DFT results

Crystal & Symmetry & Method & Result \\
\hline
rubidium scandium gallium chloride (RbScGa$_{2}$Cl$_{6}$) & R3, rhombohedral & hybrid DFT (HSE06) & calculated band gap 3.9 eV \\
K2 O12 Ru1 Te3 & R$\bar{3}$m, rhombohedral & DFT (r2SCAN) & field gradient Vzz (K) 0.25 ×10²¹ V/m²; field gradient's asymmetry (K) 0.00; quadrupole coupling size (K) 0.360 MHz; highest NQR line (K) 0.180 MHz; field gradient Vzz (Ru) -15.1 ×10²¹ V/m²; field gradient's asymmetry (Ru) 0.00 \\